First-principles data

With r2SCAN, we obtain for a sheet of PdNb2O3S3 in Cm (1 layer) a density of states within about 0.2 eV of the Fermi level of 0.131 states/eV per atom.

With PBE, we obtain for the (110) surface of B2 RuTi in Pm-3m (12.9 Å film) a work function of 4.46 eV.

Calculations on InGaAl2N4 in P-42m with PBEsol yield a calculated widest gap near the Fermi level of 1.891 eV and a calculated gap between filled and empty levels of 1.891 eV.

With PBEsol, we obtain for the (001) surface plane of epsilon-Ti2N in P42/mnm (9.1 Å film) (remark: doubtful: it includes the strain energy of another functional's geometry) a surface energy of 3.09 J/m2.

With HSEsol, we obtain for the (100) surface plane of HfTiO4 in C2 (4.9 Å film) an ionization energy of 9.19 eV.

With PET-MAD-S 1.6 (machine-learned potential), we obtain for an Y dopant on a Mg site (site 2 of 2) in Mg2CdZn3O6 in Cm (1 in 6) a substitution energy of -1.32 eV.

Calculations on a 2D sheet of 10H-PbI2 in P3m1 (2 layers) with PBE+D3 yield an ionization energy of 6.34 eV.

With GFN1-xTB (tight binding), we obtain for Bi5SbSe3Te3 in P3m1 an elastic constant C44 of 17.52 GPa and a Poisson's ratio (Hill average) of 0.399.

Calculations on the (10-10) surface plane of hexagonal Laves phase TiFe2 (11.9 Å film) with LDA yield a net magnetic moment of 0.48 μB/atom.

Calculations on the (100) surface plane of Ni2Al5 in C2/m (8.9 Å film) with LDA yield a work function of 3.99 eV.

Calculations on the (010) surface plane of Ga2AlN3 in Immm (8.3 Å film) with PET-OMat-S (machine-learned potential) yield a surface energy of 0.91 J/m2.

Calculations on Ga4Al2Sb2PN3 in Pm with PET-MAD-S 1.6 (machine-learned potential) yield a volume of 18.6 Å³/atom.

With PBE0, we obtain for a neutral S-site vacancy in Hg4TeS3 in P-43m (32-atom cell) a calculated widest gap near the Fermi level of 1.748 eV and a calculated gap between filled and empty levels of 1.748 eV.

With PBEsol, we obtain for a Ta dopant on a Ti site in rutile (TiO2) (under -1% of biaxial strain in the (001) plane, 12.5% Ta) a lattice constant a of 4.548 Å, a lattice constant c of 2.988 Å, a mean distance from the doped site to its 6 nearest neighbours of 1.971 Å and a change in volume per atom of 1.042 %.

Calculations on a neutral W vacancy (site 1 of 3) in NbW3S2Se6 in P3m1 (36-atom cell, from the pure elements) with r2SCAN+D3(BJ) yield a formation energy of 5.20 eV.

With LDA, we obtain for the (11-20) surface plane of GaAlN2 in P3m1 (4.8 Å film) (remark: doubtful: it includes the strain energy of another functional's geometry) a surface energy of 2.34 J/m2.

With PBE, we obtain for N substituting for O in TeO3 in R-3c (1 in 24) a net spin moment of the cell of 1 μB.

Calculations on the (100) surface plane of LaScGe in I4/mmm (8.6 Å film) with r2SCAN yield a work function of 3.07 eV.

With HSE06, we obtain for the (11-20) surface plane of RbTlSnF6 in P3m1 (6.2 Å film) an ionization energy of 7.58 eV.

Calculations on the (10-10) surface plane of wurtzite AlN (5.4 Å film) with PBE yield an electron affinity of 3.16 eV. Experimentally, AlN (P63mc) has an electron affinity of 1.9 eV.

With r2SCAN, we obtain for a N dopant on a S site (site 4 of 4) in 8H-ZnS in P63mc (12.5% N) a net spin moment of the cell of 0.978 μB and a largest spin moment on one atom of 0.577 μB.

With PBEsol, we obtain for In4Al4P4Sb3As in Cm an energy of mixing from InAlPAs and InAlPSb in the Pm structure of 0.156 meV/atom.

Calculations on the (11-20) surface of Cd2Zn3S4Se in R3m (8.0 Å film) with PET-OMat-S+D3(BJ) (machine-learned potential) yield a surface energy of 0.52 J/m2.

Calculations on MgCdZn2O4 in P2/m with HSE06@PBE yield a calculated band gap of 2.24 eV.